Simulation summary

P for Si in the film (site 1, with 2 Ge and 2 Si as neighbours) at a contact of amorphous Ti0.50(Si,Ge)0.50 on Si0.5Ge0.5, sample 11 by a tunnelling model on HSE06 with spin–orbit coupling => log10 of the contact resistivity in Ω cm² -8.72